First-principles data

Task: estimate the DFT-PBEsol result for a neutral Al vacancy (V(Al)) in AlRuSr2O6 (space group Fm-3m, no. 225) (40 atoms/cell) (remark: not the ground state).
Answer: density of states within about 0.4 eV of the Fermi level 0.452 states/eV per atom and spin polarisation near the Fermi level 18.33 %

Q: What does r2SCAN+D3(BJ)-ATM give for In3AsSSe2(100) (space group Pmn21, no. 31) (4.1 Å thick film)?
A: The electron affinity is 3.65 eV.